Simulation summary

Within r2SCAN+rVV10, α-cesium tetraiodocadmate [P21/m] is found to have a percent change of axes for 1 percent of volume (a) of 0.49, a percent change of axes for 1 percent of volume (b) of 0.34 and a percent change of axes for 1 percent of volume (c) of 0.30.
Ag2BiO3 [Pnn2] was studied in DFT-r2SCAN, where its percent change of axes for 1 percent of volume (a) equals 0.35, its percent change of axes for 1 percent of volume (b) equals 0.05 and its percent change of axes for 1 percent of volume (c) equals 0.61.
CrSiTe3 [R-3] was studied in r2SCAN+rVV10, where its percent change of axes for 1 percent of volume (a) equals 0.12 and its percent change of axes for 1 percent of volume (c) equals 0.77.
Within DFT-r2SCAN, quartz (silica) [P3221] is found to have a percent change of axes for 1 percent of volume (a) of 0.36 and a percent change of axes for 1 percent of volume (c) of 0.27.
Within r2SCAN+rVV10, CuZn2AlTe4 [I-42m] is found to have a percent change of axes for 1 percent of volume (a) of 0.34 and a percent change of axes for 1 percent of volume (c) of 0.32.
TaW3 [P2/m] was studied in DFT-r2SCAN, where its percent change of axes for 1 percent of volume (a) equals 0.35, its percent change of axes for 1 percent of volume (b) equals 0.32 and its percent change of axes for 1 percent of volume (c) equals 0.33.
Ga3AlO6 [R-3] was studied in DFT-r2SCAN, where its percent change of axes for 1 percent of volume (a) equals 0.31 and its percent change of axes for 1 percent of volume (c) equals 0.39.
Ag2NiGaF7 [Imma] was studied in r2SCAN+U, where its percent change of axes for 1 percent of volume (a) equals 0.27, its percent change of axes for 1 percent of volume (b) equals 0.28 and its percent change of axes for 1 percent of volume (c) equals 0.46.
MgZn2S3 [Cmc21] was studied in DFT-r2SCAN, where its percent change of axes for 1 percent of volume (a) equals 0.35, its percent change of axes for 1 percent of volume (b) equals 0.33 and its percent change of axes for 1 percent of volume (c) equals 0.32.
BaLaCuS3 [Pnma] was studied in DFT-r2SCAN, where its percent change of axes for 1 percent of volume (a) equals 0.32, its percent change of axes for 1 percent of volume (b) equals 0.31 and its percent change of axes for 1 percent of volume (c) equals 0.37.
Bi2MgSnO6 [R3] was studied in DFT-r2SCAN, where its percent change of axes for 1 percent of volume (a) equals 0.24 and its percent change of axes for 1 percent of volume (c) equals 0.52.
C11b tungsten disilicide was studied in DFT-r2SCAN, where its percent change of axes for 1 percent of volume (a) equals 0.36 and its percent change of axes for 1 percent of volume (c) equals 0.28.
Within DFT-r2SCAN, HgP2 [Pna21] is found to have a percent change of axes for 1 percent of volume (a) of 0.24, a percent change of axes for 1 percent of volume (b) of 0.40 and a percent change of axes for 1 percent of volume (c) of 0.36.
Within DFT-r2SCAN, SrAuSn2 [Cmcm] is found to have a percent change of axes for 1 percent of volume (a) of 0.58, a percent change of axes for 1 percent of volume (b) of 0.17 and a percent change of axes for 1 percent of volume (c) of 0.25.
arsenic triselenide [P-3m1] was studied in r2SCAN+rVV10, where its percent change of axes for 1 percent of volume (a) equals 0.18 and its percent change of axes for 1 percent of volume (c) equals 0.65.
YNi4Si [Cmmm] was studied in DFT-r2SCAN, where its percent change of axes for 1 percent of volume (a) equals 0.42, its percent change of axes for 1 percent of volume (b) equals 0.34 and its percent change of axes for 1 percent of volume (c) equals 0.25.